First-principles data

crystal, case, method, remark, initial-state Ga 1s core-level binding energy shift relative to the Ga average in the defect-free film [eV], "Ga 1s binding energy shift in the initial-state approximation, relative to the same atom without the defect [eV]"
amorphous form of InGaZnO4, "Ga atom (bonded to 4 O; 3.58 Å from the defect) at an O vacancy holding one H (charge +1; as H on metal; the missing O was bonded to 3 In and 1 Ga; nearest metals In at 2.2 Å, Ga at 2.3 Å, In at 2.3 Å, In at 2.7 Å and Ga at 3.6 Å)", r2SCAN meta-GGA, "not checked against measurements; a learned potential made the glass; without the cell's charged background, about 0.2 eV higher per unit of positive charge; with the core hole its sign may differ", 0.14, 0.07